Calculated properties

compound & symmetry & system & theory & ionization potential [eV] \\
\hline
Ca1 Hf1 O3 & R-3 & (11-20) facet, thickness t = 8.3 Å & r²SCAN & 6.37 \\